First-principles data

CuNiO2 (I41/amd) was studied in HSEsol, where its highest magnetic moment on any atom equals 1.66 μB, its saturation magnetic polarisation J_s equals 0.00 T and its E(lowest non-FM order) − E(FM) equals -97 meV per magnetic atom. La2NpO4S (Amm2) was studied in r²SCAN+U (remark: the magnetic order is undecided), where its highest magnetic moment on any atom equals 2.68 μB, its saturation magnetic polarisation J_s equals 0.24 T and its E(lowest non-FM order) − E(FM) equals 0.0 meV per magnetic atom.